Hg2Zn5S5Se2 (space group R3m), +1.6% biaxial strain in the (0001) plane, other dimensions held
functional: Stillinger-Weber (force field)
elastic strain energy: 6.275 meV atom⁻¹
average in-plane stress (tensile positive): 2.784 GPa

Cu4SiGeTe6 (space group Cm), -2.4% biaxial strain in the (100) plane
functional: MACE-MPA-0 (machine-learned potential)
elastic strain energy: 8.512 meV atom⁻¹
average in-plane stress (tensile positive): -2.122 GPa

A15 V3Si (space group Pm-3n), +1% uniaxial strain along [110], other dimensions held
functional: CHGNet 0.3.0 (machine-learned potential)
elastic strain energy: 0.870 meV atom⁻¹
uniaxial stress (tension positive): 2.380 GPa

C12H16Cl2AuN4O2 (space group P-1, #2), +0.8% biaxial strain in the (001) plane
functional: rVV10
elastic strain energy: 0.099 meV atom⁻¹
average in-plane stress (tensile positive): 0.183 GPa

alpha-quartz GeO2 (space group P3121), -1% uniaxial strain along [0001]
functional: r²SCAN
elastic strain energy: 0.519 meV atom⁻¹
uniaxial stress (tension positive): -0.979 GPa

Ca3GeO (space group Imma), -1% uniaxial strain along [100]
functional: GGA-PBEsol
elastic strain energy: 0.798 meV atom⁻¹
uniaxial stress (tension positive): -1.254 GPa

Ni2AgCuAl6 (space group P3m1, #156), +1.5% shear strain between [0001] and [11-20]
functional: MACE-MPA-0 (machine-learned potential)
elastic strain energy: 0.629 meV atom⁻¹
tangential stress: 0.895 GPa

GeSi2O6 (space group C222), -1.6% biaxial strain in the (001) plane
functional: rigid-ion Morse (force field)
elastic strain energy: 3.159 meV atom⁻¹
average in-plane stress (tensile positive): -2.138 GPa

Mg2Sc2Li (space group I4/mmm), +3% biaxial strain in the (100) plane, other dimensions held
functional: SevenNet-0 (machine-learned potential)
elastic strain energy: 12.22 meV atom⁻¹
average in-plane stress (tensile positive): 2.769 GPa

Ba6ZrO8 (space group Fm-3m), +2.25% shear strain between [110] and [001]
functional: PET-MAD-S 1.6+D3(BJ) (machine-learned potential)
elastic strain energy: 1.297 meV atom⁻¹
tangential stress: 0.903 GPa

HfNbCoGe2 (space group C2/m, #12), +2% biaxial strain in the (001) plane, other dimensions held
functional: r²SCAN
remark: doubtful
elastic strain energy: 15.28 meV atom⁻¹

InSiTe3, sheet, -1.5% biaxial strain in its plane
functional: DFT-LDA
elastic strain energy: 4.932 meV atom⁻¹
mean in-plane 2D stress (positive = tensile): -1.181 N/m

In6WO12 (space group R-3), +1.5% biaxial strain in the (11-20) plane
functional: GGA-PBEsol
elastic strain energy: 3.911 meV atom⁻¹
average in-plane stress (tensile positive): 3.552 GPa

Nb5Si3 (space group I4/mcm, #140), +3% uniaxial strain along [100]
functional: PET-OMAD-S (machine-learned potential)
elastic strain energy: 11.80 meV atom⁻¹
uniaxial stress (tension positive): 7.925 GPa

BaPtCdGa2 (space group I-4m2, #119), -0.75% uniaxial strain along [110]
functional: MACE-MPA-0 (machine-learned potential)
elastic strain energy: 0.185 meV atom⁻¹
uniaxial stress (tension positive): -0.344 GPa

EuFCl (space group P4/nmm, #129), +1% uniaxial strain along [001]
functional: MACE-MPA-0 (machine-learned potential)
elastic strain energy: 0.321 meV atom⁻¹
uniaxial stress (tension positive): 0.519 GPa